Calculated properties

compound & case & method & remark & ¹⁷O C_Q [MHz] \\
\hline
amorphous InGaZnO4 of low density (5.24 g/cm³) & O atom (bonded to 2 In and 1 Ga; 2.98 Å from the defect) at interstitial H (charge -1; as H on metal; nearest metals Zn at 1.8 Å, In at 1.9 Å, In at 2.8 Å, Ga at 2.8 Å and In at 3.1 Å) & HSE06 on r2SCAN geometries & such values missed their lab check; a learned potential made the glass; usually not the lowest form at this charge & 4.87 \\